Computed values

LiSbSe2 in P4/nmm; MACE-MPA-0+D3(BJ) (machine-learned potential) (remark: without LO-TO splitting); ω$_{max}$(Γ) 247 cm^-1